Simulation summary

| Compound | Symmetry | System | Functional | Result |
|---|---|---|---|---|
| Sb$_{2}$Al$_{2}$PAs$_{3}$ | R3m, rhombohedral | - | PBEsol | N(E) within ~0.2 eV of E$_{F}$ 0.302 states/eV per atom |
| Ca2BiSb2 | Immm | - | r2SCAN | N(E) within ~0.2 eV of E$_{F}$ 0.395 states/eV per atom |
| LaFeGe$_{3}$ | I4mm, tetragonal | - | MS0 | N(E) within ~0.2 eV of E$_{F}$ 0.443 states/eV per atom |
| HfCuAl | P4/nmm, tetragonal | on the lattice of HfCuSn | PBEsol | N(E) within ~0.2 eV of E$_{F}$ 0.717 states/eV per atom; intraband plasma frequency ω$_{p}$ (isotropic average) 4.048 eV; unscreened plasma energy in the basal plane 4.531 eV; intraband plasma frequency ω$_{p}$ (E ∥ c) 2.846 eV; direction-averaged ρλ 14.01 10⁻¹⁶ Ω m²; ab-plane ρ × λ 11.24 10⁻¹⁶ Ω m² |
| Ti$_{3}$Se$_{3}$S$_{2}$Te | P1, triclinic | - | MVS | N(E) within ~0.2 eV of E$_{F}$ 0.181 states/eV per atom |
| HfTaSi | P4/nmm, tetragonal | - | SOGGA | N(E) within ~0.2 eV of E$_{F}$ 0.407 states/eV per atom |
| rock-salt ScN | Fm-3m | +3% biaxial strain in the (110) plane, other dimensions held | AM05 | N(E) within ~0.2 eV of E$_{F}$ 0.022 states/eV per atom |
| BaCrF$_{6}$ | R$\bar{3}$m, rhombohedral | +1% biaxial strain in the (0001) plane | PBEsol | N(E) within ~0.2 eV of E$_{F}$ 0.918 states/eV per atom; spin polarization around the Fermi energy 100 %; maximum local spin moment 1.695 μB; total energy per atom referenced to zero strain 1.007 meV/atom; mean in-plane stress σ$_{∥}$ (positive = tensile) 1.062 GPa |